Computed values

Formula & Symmetry & Method & Remark & Electron effective mass m* [m0] \\
\hline
ordered W0.5Mo0.5O3 & Pmm2, No. 25 & DFT-PBE & doubtful: the gap is so narrow that the bands may be inverted & 0.23 \\